1. CHCHCCHCHCHCC* dissociation into CHCCHCHCHCC* and CH* on Rh(100): RPBE//rev-vdW-DF2 (remark: not checked against measurements) reaction energy (each species adsorbed separately) -0.49 eV
2. loss of one H atom from adsorbed CH₃CHCH₂ to the Ir(100) surface, leaving CH₃CHCH* and H*: RPBE//rev-vdW-DF2 (remark: not checked against measurements) reaction energy (each species adsorbed separately) -0.19 eV